Calculated properties

At the r2SCAN level, a Ga atom (bonded to 4 O at 1.79 to 1.91 Å) in amorphous InGaZnO4 quenched at 3 K/ps (undefected host, quenched structure no. 2) (remark: such values missed their lab check; a learned potential made the glass; the sign means little, as η is near 1) shows a quadrupole coupling C_Q of ⁷¹Ga of -12.2 MHz and a field-gradient asymmetry η of 1.